Calculated properties

| Compound | Symmetry | System | Functional | Remark | Result |
|---|---|---|---|---|---|
| CuNOF6 | C2 | (001) surface | r2SCAN+U+rVV10 | perhaps lowered by a distortion | surface formation energy 0.0 J/m² |
| MgCu2Te2(010) | No. 43 | - | r2SCAN | perhaps lowered by a distortion | surface formation energy 0.3 J/m² |
| ZrKRbTe3 | No. 12 | - | r2SCAN+rVV10 | - | K_0 27 GPa |
| Ir2TiAl | I4/mmm | - | r2SCAN | - | shear modulus μ 132 GPa; modulus of elasticity in tension 337 GPa |